Calculated properties

Formula	Symmetry	System	Functional	Theoretical direct gap Eg,dir [eV]	experimental value
NbTaLi2O6	R-3	biaxially strained by +2% in the (0001) plane, cell otherwise fixed	HSE06@PBE	4.827	-
C	Fd-3m	1.5 GPa	r²SCAN+rVV10	5.851	C (diamond, Fd-3m) at ambient pressure: smallest direct gap = 7.3 eV